Formula  Case  Functional  Remark  Result
non-crystalline WO<sub>3</sub>  reaction W-O + H2 → W-H + H-O of one molecule with one W-O bond, at one 1.83 Å bond picked as typical, with the attacked W bonded to 6 O, and the leaving O to 2 W at an angle of 112° to the bond  PBE0-D3(BJ) on r2SCAN+rVV10 geometries  barely checked against measurements; a learned potential made the glass; its cells are open ones, with large voids; probably about 0.2 eV too low, to judge by coupled cluster on molecules; the search is unsure in glasses with a metal; reducing the cations instead may be far more favourable; the attacked bond doesn't fully break  transition-state energy relative to the gas-phase molecule and pristine glass 1.63 eV; transition-state energy above the molecule's lowest state beside the bond 1.75 eV
amorphous As2Se3  reaction Se-Se + HF → Se-F + H-Se of one molecule with one Se-Se bond, lowest found in a search over such bonds  r2SCAN+rVV10  barely checked against measurements; a learned potential made the glass; probably about 0.2 eV too low, to judge by coupled cluster on molecules; the attacked bond doesn't fully break; a higher saddle may lie on the way  transition-state energy relative to the gas-phase molecule and pristine glass 1.46 eV
amorphous SiOCN network in which 11% of the atoms are hydrogen (simulation cell Si<sub>40</sub>O<sub>40</sub>N<sub>18</sub>C<sub>10</sub>H<sub>14</sub>)  reaction Si-C + HCl → Si-Cl + H-C of one molecule with one Si-C bond, mean over 3 typical bonds  rev-vdW-DF2 on r2SCAN+rVV10 geometries  barely checked against measurements; the glass is a bond-switching model; probably about 0.2 eV too low, to judge by coupled cluster on molecules; many such bonds gave no path; at some sites a higher saddle may lie on the way  transition-state energy relative to the gas-phase molecule and pristine glass 1.77 eV; transition-state energy above the molecule's lowest state beside the bond 2.17 eV
borophosphosilicate glass (Si<sub>28</sub>B<sub>6</sub>P<sub>4</sub>O<sub>75</sub>, B:P:Si = 3:2:14)  reaction B-O + H2S → B-SH + H-O of one molecule with one B-O bond, at one 1.36 Å bond picked for a low product, with the attacked B bonded to 3 O, and the leaving O to 1 B and 1 Si at an angle of 149° to the bond  rev-vdW-DF2 on r2SCAN+rVV10 geometries  barely checked against measurements; the glass is a bond-switching model; probably about 0.2 eV too low, to judge by coupled cluster on molecules  transition-state energy relative to the gas-phase molecule and pristine glass 1.40 eV; transition-state energy above the molecule's lowest state beside the bond 1.67 eV
non-crystalline TiO<sub>2</sub>  reaction Ti-O + CH3OH → Ti-OCH3 + H-O of one molecule with one Ti-O bond, at one 1.93 Å bond picked for a low product, with the attacked Ti bonded to 5 O, and the leaving O to 2 Ti at an angle of 155° to the bond  r2SCAN+rVV10  barely checked against measurements; a learned potential made the glass; other bonds change too; probably about 0.2 eV too low, to judge by coupled cluster on molecules; the search is unsure in glasses with a metal; the attacked bond doesn't fully break; includes a lasting rearrangement of the glass  transition-state energy relative to the gas-phase molecule and pristine glass 1.00 eV
Ge(100)-(2×1):Cl with one Cl on each dimer atom  etch step Br(g) → Br (on the site's own Ge), with none of the surface's bonds parted (the first reaction of Br• near the Ge-Ge dimer bond of (*Ge)2(*GeCl)GeCl), 1.28 nm² cell  rev-vdW-DF2//r2SCAN+rVV10  r2SCAN+rVV10 missed its lab check on barriers; a barrierless path may exist; another bond may react more easily; its electronic state is in doubt; semilocal DFT tends to lower or remove radicals' barriers; the etchant has already bound at the start; the saddle may be that of another motion; without the halogen atom's spin-orbit coupling  transition state energy with respect to the separated reactants -1.15 eV
non-crystalline In<sub>2</sub>O<sub>3</sub>  reaction In-O + NH3 → In-NH2 + H-O of one molecule with one In-O bond, at one 2.16 Å bond picked as typical, with the attacked In bonded to 6 O, and the leaving O to 4 In at angles of 100°, 110° and 127° to the bond  r2SCAN on r2SCAN+rVV10 geometries  barely checked against measurements; a learned potential made the glass; other bonds change too; probably about 0.2 eV too low, to judge by coupled cluster on molecules; the search is unsure in glasses with a metal  transition-state energy relative to the gas-phase molecule and pristine glass 2.92 eV
amorphous SiOₓ with x = 1.5 (modelled as Si44O66)  reaction Si-O + NH3 → Si-NH2 + H-O of one molecule with one Si-O bond, lowest found in a search over such bonds  PBE0-D3(BJ) on r2SCAN+rVV10 geometries  barely checked against measurements; the glass is a bond-switching model; probably about 0.2 eV too low, to judge by coupled cluster on molecules  transition-state energy relative to the gas-phase molecule and pristine glass 0.58 eV
hydroxylated α-cristobalite SiO<sub>2</sub>(101) with 4.9 single silanols per nm²  reaction O-Ta(NMe2)4* + O3 → O-Ta(NMe2)3(NMeCH2-OOOH)* (oxidant's insertion; following O-H* + Ta(NMe2)5 → O-Ta(NMe2)4* + HNMe2; the grafted Ta is bonded to one O of the surface), 1.63 nm² cell  RPBE//r2SCAN+rVV10  not checked against measurements; a higher saddle may lie on the way; a spin crossing wasn't calculated; its electronic state is in doubt; one determinant describes ozone poorly  E<sub>TS</sub> relative to separated reactants -0.20 eV; reverse barrier from an intermediate 1.26 eV
amorphous SiOₓ with x = 1.75 (modelled as Si40O70)  reaction Si-Si + HCl → Si-Cl + H-Si of one molecule with one Si-Si bond, mean over 3 typical bonds  r2SCAN on r2SCAN+rVV10 geometries  barely checked against measurements; the glass is a bond-switching model; probably about 0.2 eV too low, to judge by coupled cluster on molecules; many such bonds gave no path  transition-state energy relative to the gas-phase molecule and pristine glass 1.76 eV; transition-state energy above the molecule's lowest state beside the bond 1.74 eV
non-crystalline Al<sub>2</sub>SiO<sub>5</sub>  reaction Al-O + HCl → Al-Cl + H-O of one molecule with one Al-O bond, mean over 2 typical bonds  r2SCAN+rVV10  barely checked against measurements; a learned potential made the glass; probably about 0.2 eV too low, to judge by coupled cluster on molecules; the search is unsure in glasses with a metal; many such bonds gave no path; the molecule may have easier ways to react; at some sites the attacked bond doesn't fully break; at some sites a higher saddle may lie on the way  transition-state energy relative to the gas-phase molecule and pristine glass 3.03 eV
Si(110), with one F on each top Si atom  etch step (*Si)(*SiF)2SiF + Cl(g) → (*Si)(*SiF)SiClF + *SiF• (Cl• breaking the Si-Si chain bond), 1.25 nm² cell  rev-vdW-DF2//r2SCAN+rVV10  r2SCAN+rVV10 missed its lab check on barriers; a barrierless path may exist; a lower path may exist; any barrier to the etchant's arrival is left out; other bonds change too; semilocal DFT tends to lower or remove radicals' barriers; the saddle covers only a later part of the step; the saddle may be that of another motion; without the halogen atom's spin-orbit coupling  TS energy relative to isolated reactants -0.26 eV